First-principles data

* amorphous In-Ga-Zn oxide (In:Ga:Zn = 1:4:1), O atom (bonded to 1 In, 2 Ga and 1 Zn at 1.84 to 2.24 Å), defect-free, quenched sample 4: HSE06 on r2SCAN geometries (remark: such values missed their lab check; a learned potential made the glass) ¹⁷O NMR quadrupolar coupling parameter C_Q 3.18 MHz
* amorphous indium gallium zinc oxide with an atomic ratio of In:Ga:Zn = 2:1:2, O atom (bonded to 1 In and 2 Ga; 2.94 Å from the defect) at an O vacancy holding one H (charge +1; as H on metal; the missing O was bonded to 2 In and 1 Zn; nearest metals In at 2.0 Å, Zn at 2.1 Å, In at 2.1 Å, Zn at 2.9 Å and Ga at 3.6 Å): LAK on r2SCAN geometries (remark: such values missed their lab check; a learned potential made the glass) ¹⁷O NMR quadrupolar coupling parameter C_Q 4.56 MHz
* indium gallium oxide (amorphous, 2 In per 1 Ga), O atom (bonded to 2 In and 1 Ga; 3.54 Å from the defect) at an O vacancy (charge 0; the missing O was bonded to 3 In and 1 Ga; nearest metals In at 2.0 Å, In at 2.1 Å, In at 2.1 Å, Ga at 2.3 Å and Ga at 4.0 Å): LAK on r2SCAN geometries (remark: such values missed their lab check; a learned potential made the glass; it may ionize in a larger cell) ¹⁷O NMR quadrupolar coupling parameter C_Q 4.70 MHz
* amorphous indium gallium zinc oxide with an atomic ratio of In:Ga:Zn = 2:1:1, O atom (bonded to 2 Ga and 2 Zn; 3.63 Å from the defect) at interstitial H (charge +1; as a hydroxyl; nearest metals Ga at 2.4 Å, Ga at 2.6 Å, Ga at 2.8 Å, In at 3.1 Å and Zn at 3.1 Å): DFT-r2SCAN (remark: such values missed their lab check; a learned potential made the glass) ¹⁷O NMR quadrupolar coupling parameter C_Q -3.15 MHz, electric field gradient asymmetry parameter 0.59
* gallium zinc oxide (amorphous, 1 Ga per 2 Zn), O atom (bonded to 4 Zn; 2.90 Å from the defect) at an O vacancy holding one H (charge +1; as H on metal; the missing O was bonded to 1 Ga and 3 Zn; nearest metals Ga at 1.8 Å, Zn at 2.3 Å, Zn at 2.4 Å, Zn at 2.5 Å and Zn at 3.6 Å): DFT-r2SCAN (remark: such values missed their lab check; a learned potential made the glass) ¹⁷O NMR quadrupolar coupling parameter C_Q -1.54 MHz, electric field gradient asymmetry parameter 0.81
* amorphous indium gallium zinc oxide with an atomic ratio of In:Ga:Zn = 3:2:1, O atom (bonded to 2 Ga and 1 Zn; 3.32 Å from the defect) at interstitial H (charge +1; as a hydroxyl; nearest metals Ga at 2.4 Å, Ga at 2.6 Å, Ga at 2.6 Å, In at 2.6 Å and In at 2.9 Å): HSE06 on r2SCAN geometries (remark: such values missed their lab check; a learned potential made the glass; the sign means little, as η is near 1) ¹⁷O NMR quadrupolar coupling parameter C_Q 5.05 MHz
* amorphous In-Ga-Zn oxide (In:Ga:Zn = 3:1:1), O atom (bonded to 2 In and 2 Ga; 3.02 Å from the defect) at an O vacancy (charge 0; the missing O was bonded to 1 In and 2 Ga; nearest metals In at 1.5 Å, Ga at 1.6 Å, Ga at 2.4 Å, Zn at 2.7 Å and In at 3.4 Å): LAK on r2SCAN geometries (remark: such values missed their lab check; a learned potential made the glass) ¹⁷O NMR quadrupolar coupling parameter C_Q 3.02 MHz
* amorphous InGaZnO4, O atom (bonded to 2 In and 1 Ga; 3.49 Å from the defect) at an O vacancy with one H 3.5 Å away (charge -1; as H on metal; the missing O was bonded to 3 In and 1 Ga; the metals nearest to the vacant site are In at 1.6 Å, In at 1.8 Å, In at 2.2 Å, Zn at 3.5 Å and Ga at 3.6 Å): DFT-r2SCAN (remark: such values missed their lab check; a learned potential made the glass; metals trap two of the electrons, and in HSE06 such forms are almost never as stable as charge +1) ¹⁷O NMR quadrupolar coupling parameter C_Q 5.13 MHz, electric field gradient asymmetry parameter 0.45
* indium gallium oxide (amorphous, 1 In per 5 Ga), O atom (neighbours Ga at 1.79 Å (which has 4 O), In at 2.00 Å (4 O); 2.5 Å from the defect) at an O vacancy (charge +2; the missing O was bonded to 4 Ga; nearest metals Ga at 2.2 Å, Ga at 2.3 Å, Ga at 3.1 Å, Ga at 3.1 Å and Ga at 3.1 Å): HSE06 on r2SCAN geometries (remark: such values missed their lab check; a learned potential made the glass; includes a lasting rearrangement of the glass) ¹⁷O NMR quadrupolar coupling parameter C_Q -6.54 MHz, electric field gradient asymmetry parameter 0.71
* indium zinc oxide (amorphous, 2 In per 1 Zn), O atom (neighbours In at 2.07 Å (which has 5 O), In at 2.21 Å (5 O), In at 2.26 Å (6 O), In at 2.28 Å (6 O); 2.63 Å from the defect) at interstitial H (charge -1; as H on metal; nearest metals In at 1.8 Å, In at 1.9 Å, Zn at 2.9 Å, In at 3.0 Å and In at 3.2 Å): HSE06 on r2SCAN geometries (remark: such values missed their lab check; a learned potential made the glass; usually not the lowest form at this charge) ¹⁷O NMR quadrupolar coupling parameter C_Q 3.63 MHz, electric field gradient asymmetry parameter 0.58
* amorphous Ga2O3, O atom (bonded to 3 Ga; 2.82 Å from the defect) at an O vacancy holding one H (charge +1; as H on metal; the missing O was bonded to 3 Ga; nearest metals Ga at 1.7 Å, Ga at 1.9 Å, Ga at 2.8 Å, Ga at 2.9 Å and Ga at 3.2 Å): HSE06 on r2SCAN geometries (remark: such values missed their lab check; a learned potential made the glass) ¹⁷O NMR quadrupolar coupling parameter C_Q 4.24 MHz
* indium zinc oxide (amorphous, 1 In per 1 Zn), O atom (neighbours Zn at 1.93 Å (which has 4 O), Zn at 1.95 Å (4 O), Zn at 2.17 Å (4 O), In at 2.20 Å (5 O); 2.61 Å from the defect) at an O vacancy (charge +2; the missing O was bonded to 1 In and 3 Zn; nearest metals In at 1.9 Å, Zn at 2.2 Å, Zn at 2.6 Å, Zn at 3.0 Å and Zn at 3.3 Å): HSE06 on r2SCAN geometries (remark: such values missed their lab check; a learned potential made the glass; includes a lasting rearrangement of the glass) ¹⁷O NMR quadrupolar coupling parameter C_Q -3.75 MHz, electric field gradient asymmetry parameter 0.45